Computed values

Calculations on one impact of a neutral 25 eV Ne atom on chlorine-terminated silicon (100) in the 2×1 reconstruction (one Cl at each end of every dimer) (normal incidence, aimed 0.1 Å from the highest Si atom, on a line passing 0.75 Å from an Cl 1.9 Å above the top and 0.10 Å from an Si at the top, slab at 0 K, at the moment of greatest force on the projectile) with RPBE on r²SCAN geometries (remark: not checked against measurements; one trajectory, not a mean) yield a potential energy U, with U = 0 for the slab at rest and the projectile infinitely far away of 12.36 eV.